Compound, Space group, System, Functional, Surface energy [J/m²]
TiGaAl, I41/amd, "(001) surface, 6.0 Å film", r2SCAN, 1.75
alpha-USi₂, -, "(1 0 0)-oriented surface, slab thickness = 3.8 Å", MACE-MPA-0 (machine-learned potential), 1.52
tetragonal NbTiCN, I4₁md, "(1 1 0)-oriented surface, slab thickness = 7.7 Å", SevenNet-0 (machine-learned potential), 2.44
Hf3RuZn2, P4/mmm, "(110) surface, 4.6 Å film", r2SCAN, 1.96